Computed values

| formula | symmetry | measured | functional | ε(0) |
|---|---|---|---|---|
| CuC2NH2Br | P-1 | - | r2SCAN and r2SCAN+rVV10 | 5.2 |
| Ag2SiO3 | P212121 | - | DFT-r2SCAN | 8.9 |
| LuCu2O4 | C2/c | - | r2SCAN and PBEsol+U | 15.6 |
| ordered BaHf0.75Ti0.25O3 | Amm2 | - | DFT-r2SCAN | 34.6 |
| cesium copper zirconium fluoride (Cs2Cu3ZrF12) | R-3m | - | r2SCAN and HSE06 | 11.3 |
| CsSb(PO4)2 | P-3 | - | DFT-r2SCAN | 6.4 |
| CaZnCoF6 | P-31c | - | r2SCAN+U and HSE06 | 6.6 |
| Y2TeSe2 | Immm | - | r2SCAN and r2SCAN+rVV10 | 14.4 |
| lutetium molybdenum oxide (Lu2MoO6) | C2/c | - | DFT-r2SCAN | 18.0 |
| SrIrO4 | C2/c | - | PBEsol+U | 16.9 |
| Cu3Ga3SiSe8 | P-4 | - | DFT-r2SCAN | 10.6 |
| silver beryllium tin selenide (Ag2BeSnSe4) | I-4 | - | r2SCAN and r2SCAN+rVV10 | 11.0 |
| HgAsP | P3m1 | - | r2SCAN and r2SCAN+rVV10 | 13.8 |
| β-BaV2(P2O7)2 | - | - | r2SCAN+U and HSE06 | 7.6 |
| yttrium aluminum nitride (YAl3N4) | Cm | - | DFT-r2SCAN | 10.3 |
| PtB2S4O16 | P-1 | - | r2SCAN and r2SCAN+rVV10 | 4.3 |
| LiSiB6 | Cmce | - | DFT-r2SCAN | 11.0 |
| TaSbF10 | P-1 | - | r2SCAN and r2SCAN+rVV10 | 5.3 |
| NbOF3 | Cmcm | - | r2SCAN and r2SCAN+rVV10 | 61.3 |
| HfAs2O7 | C2/c | - | DFT-r2SCAN | 9.9 |
| strontium calcium cobalt fluoride (SrCaCoF6) | P-31c | - | r2SCAN+U and HSE06 | 8.1 |
| Cu3NbTe3S | R3m | - | r2SCAN and r2SCAN+rVV10 | 9.0 |
| lanthanum silver telluride (LaAgTe2) | P21/c | - | r2SCAN and r2SCAN+rVV10 | 19.3 |
| strontium iron tantalum oxide (Sr2FeTaO6) | P21/c | - | r2SCAN+U and HSE06 | 37.9 |
| GeO2 | Cc | GeO2 (phase not stated): static permittivity 7.44 (in the basal plane, 298 K, infrared) | DFT-r2SCAN | 5.0 |
| La2Ag2O2TeSe | P4mm | - | DFT-r2SCAN | 20.8 |
| Sr3Ta2O8 | C2/c | - | DFT-r2SCAN | 10.6 |
| CaCrF4 | I4/mcm | - | r2SCAN+U and HSE06 | 6.9 |
| LiBa2B5O10 | P21/m | - | DFT-r2SCAN | 8.3 |
| barium niobium oxide (Ba4Nb2O9) | P63/m | - | DFT-r2SCAN | 18.0 |
| CrNb3(PO4)6 | R3 | - | r2SCAN+U and HSE06 | 10.4 |
| Y3NbO7 | C2221 | - | DFT-r2SCAN | 27.2 |